With optB86b-vdW, we obtain for SrMg2Pb2 (I4/mmm) a volume of 30.6 Å³/atom.
With HSE06, we obtain for B2 CoFe (Pm-3m) (-1.2% equibiaxial strain in (110)) (remark: without LO-TO splitting) a highest zone-center phonon frequency of 294 cm-1.
Calculations on BaSrCu3O5 (Amm2) (-1% equibiaxial strain in (001)) with r²SCAN+rVV10 yield a volume of 13.7 Å³/atom.
With TPSSh, we obtain for Na2SrGeBr6 (R3) a calculated smallest direct gap of 4.454 eV.
Calculations on GaAl2N3 (P-3m1) (shear strain of +1.2% between the [0001] and [1-100] directions) with PET-OMAD-S (machine-learned potential) yield a mean lattice thermal conductivity at 300 K of 16.78 W/(m K), a lattice thermal conductivity across the c axis at 300 K of 17.73 W/(m K), a lattice thermal conductivity along the c axis at 300 K of 14.87 W/(m K) and a mean lattice thermal conductivity at 300 K with a single isotope of each element of 16.89 W/(m K).
With LDA, we obtain for WTlOBr4 (C2/m) (+0.8% equibiaxial strain in (100)) a density of states within about 0.2 eV of the Fermi level of 0.860 states/eV per atom.
Calculations on ordered W0.5Mo0.5SiC2 (P3m1) with PET-OMat-S (machine-learned potential) yield a formation energy of 0.18 eV/atom.
With PBEsol, we obtain for ordered CuGa0.5Al0.5O2 (Pmma) a static dielectric constant of 10.1.
Calculations on ordered Cd0.125Hg0.5Zn0.375Se (R3m) with Stillinger-Weber (force field) (remark: without LO-TO splitting) yield a highest zone-center phonon frequency of 318 cm-1.
With HISS, we obtain for La2TiNbGe2 (P-4m2) a volume of 24.0 Å³/atom.
Calculations on Sc2InN3 (I4/mmm) (under 10 GPa pressure) with r2SCAN yield a lowest optical phonon at the zone centre (negative if imaginary) of 144.9 cm⁻¹, a mean lattice thermal conductivity at 300 K of 26.49 W/(m K), a lattice thermal conductivity across the c axis at 300 K of 30.52 W/(m K) and a mean lattice thermal conductivity at 300 K with a single isotope of each element of 26.52 W/(m K).
With r2SCAN, we obtain for Bi2O2Se (I4/mmm) (+0.5% uniaxial deformation along [100]) a calculated band gap of 0.78 eV.
With r2SCAN, we obtain for ordered Cd0.2Hg0.4Zn0.4Te (R3m) a calculated smallest direct gap of 0.461 eV.
Calculations on WPt2 (Immm) (+3% biaxial strain in the (001) plane) with r2SCAN yield a lowest optical phonon at the zone centre (negative if imaginary) of 91.16 cm⁻¹.
With r²SCAN+D3(BJ), we obtain for NaGaSTe (P-3m1) (fixed InGaSTe cell) a density of states within about 0.2 eV of the Fermi level of 0.815 states/eV per atom.
With PET-MAD-S 1.6 (machine-learned potential), we obtain for Pt5InGe (P4/mmm) an elastic constant C44 of 64.75 GPa, a Poisson's ratio (Hill average) of 0.337, a longitudinal speed of sound in a polycrystal of 3.869 km/s, a transverse speed of sound in a polycrystal of 1.920 km/s and an elastic Debye temperature of 252.7 K.
With HSE06, we obtain for Cs2NaInI4 (P2/m) (+1% equibiaxial strain in (001)) a calculated smallest direct gap of 3.617 eV.
With HSE06, we obtain for Hf2ZnN (Cmcm) a volume of 15.2 Å³/atom.
With vdW-DF3-opt1, we obtain for tetragonal SiS2 (-0.8% equibiaxial strain in (001)) a calculated smallest direct gap of 3.209 eV.
Calculations on Zr2RuSi2 (Immm) (+1% uniaxial strain along [001], other dimensions held) with PBEsol yield a density of states within about 0.2 eV of the Fermi level of 0.569 states/eV per atom, an energy relative to the unstrained cell of 1.629 meV/atom and a uniaxial stress, positive in tension of 3.137 GPa.
With SCAN+rVV10, we obtain for YAg4Al (F-43m) a volume of 18.9 Å³/atom.
Calculations on CuAu-I ordered In0.5Ga0.5As (P-4m2) with MS2 yield a volume of 25.3 Å³/atom.
With mBEEF, we obtain for In2GaP3 (I-4m2) (-2.25% biaxial strain in the (001) plane, other dimensions held) an energy relative to the unstrained cell of 12.40 meV/atom and a mean in-plane stress, positive in tension of -4.051 GPa.
With HSE06, we obtain for Nb2NiSi2 (P4/mbm) a lowest optical phonon at the zone centre (negative if imaginary) of 94.36 cm⁻¹.